{"compound": "Hf10AuC8S3", "space_group": "C2/m", "method": "r2SCAN", "magnetic moment [μB/atom]": 0.00}
{"compound": "MgMo9Zn7Al18Ge", "space_group": "P1", "method": "r2SCAN", "magnetic moment [μB/atom]": 0.00}
{"compound": "KCaNi4P4", "space_group": "P4/mmm", "method": "r2SCAN", "magnetic moment [μB/atom]": 0.00}
{"compound": "Zn3(SeH)2Se2", "space_group": "Fdd2", "method": "r2SCAN+rVV10", "magnetic moment [μB/atom]": 0.00}
{"compound": "LaIn3", "space_group": "Pm-3m", "method": "MS2", "magnetic moment [μB/atom]": 0.00}
{"compound": "La2AlCrO6", "space_group": "R-3", "method": "r2SCAN+U", "magnetic moment [μB/atom]": 0.00}
{"compound": "YNi15Sb4", "space_group": "P4/m", "method": "r2SCAN", "magnetic moment [μB/atom]": 0.00}
{"compound": "Ga3SeS2", "space_group": "Cmcm", "method": "HSE06", "magnetic moment [μB/atom]": 0.00}
{"compound": "LiBa2Mg2Al5N8", "space_group": "P-1", "method": "HSE06", "magnetic moment [μB/atom]": 0.00}
{"compound": "AgCd2InSe4", "space_group": "I-42m", "method": "HSE06+D3", "magnetic moment [μB/atom]": 0.00}
{"compound": "Be9C3N2", "space_group": "Pnnm", "method": "r2SCANh", "magnetic moment [μB/atom]": 0.00}
{"compound": "TlSn30TcSe32", "space_group": "P1", "method": "r2SCAN+rVV10", "magnetic moment [μB/atom]": 0.00}
{"compound": "Er6Cu6BeSi5", "space_group": "P31m", "method": "r2SCAN", "remark": "4f moments left out; the magnetic order is undecided", "magnetic moment [μB/atom]": 0.04}
{"compound": "PtCu", "space_group": "P63/mmc", "method": "revTPSS", "magnetic moment [μB/atom]": 0.00}
{"compound": "MgSc2HfSe6", "space_group": "R3", "method": "r2SCAN", "magnetic moment [μB/atom]": 0.00}
{"compound": "ordered Ni2Sn0.5Ge0.5", "space_group": "Pmn21", "method": "r2SCAN", "magnetic moment [μB/atom]": 0.00}